Calculated properties

We ran ωB97X-D3(BJ) on gaseous AsCl2(OtBu)⁺ (doublet, cation of: (tert-butoxy)dichloroarsine) (remark: the ion is at best metastable) and found that its highest Hirshfeld spin population among the chlorine atoms is 0.18 and its OtBu Hirshfeld spin population is 0.23.
When a Pt atom occupying a Si lattice site (Pt_Si) in β-silicon nitride (net spin moment: 1 μB for charge -1, 0 μB for charge -2) is calculated with HSE06 (remark: the spin is unsure), the offset ΔQ of the potential energy curve minima for charge states -1 and -2 is 3.31 amu^½ Å and the max. atomic displacement, -1/-2 is 0.20 Å.
When a 5-layer stack of WS2 in AbA CaC AcA CaC AcA stacking (stacking written from the bottom layer up, anion sites capitalized) is calculated with r²SCAN+rVV10 (remark: not checked against measurements), the interlayer adhesion energy per interface is 22.63 meV Å⁻², the electrostatic potential step Δφ across the slab (vacuum above minus below) is 54.6 mV and the 2D sheet polarization normal to the plane (positive toward the top) is 0.483 pC/m.
When the reaction Hf(NH2)2* + 2 F* → Hf vacancy + HfF2(NH2)2(g) at a top Hf atom (originally bonded to already come out onto the surface, 6.3 Å from its site, and has 6 F) on HfO2(-111) (monoclinic, fluorinated surface, 18.3 F/nm²) (for a reconstructed variant of the surface, lateral cell area 1.31 nm²) is calculated with rev-vdW-DF2//r²SCAN+rVV10 (remark: not checked against measurements; the surface has many rebuilt forms, and lower ones may exist; the surface is metastable, as it has a lower form), the etch product desorption energy is 2.78 eV.